Calculated properties

With r²SCAN, we obtain for tetragonal Ga3AsSb2 in I-4m2, No. 119 (-2.4% [001] uniaxial strain) a strain energy of 3.450 meV per atom and an applied uniaxial stress (σ > 0 for tension) of -1.609 GPa.
Calculations on a two-dimensional structure of WNbS4 with GGA-PBE yield a density of electronic states g(E) within roughly 0.2 eV on either side of the Fermi level of 0.443 states/eV per atom and an average two-dimensional elastic modulus E2D of 113.5 N/m.
With optB88-vdW, we obtain for rhombohedral In2NAs in R3m, No. 160 ((11-20)-plane biaxial strain: -3%) a density of electronic states g(E) within roughly 0.2 eV on either side of the Fermi level of 0.171 states/eV per atom.
In experiments on WO2 (P21/c), the density is 10.8 g/cm³. With GGA-PBE, we obtain for rutile WO2 in P4_2/mnm, No. 136 a ρ_calc of 10.56 g/cm^3, an average nearest-neighbor distance of 1.985 angstrom, a lattice parameter a of 5.008 angstrom, a lattice parameter c of 2.706 angstrom and an average nearest-neighbor distance at the 6-coordinate W site of 2.036 angstrom.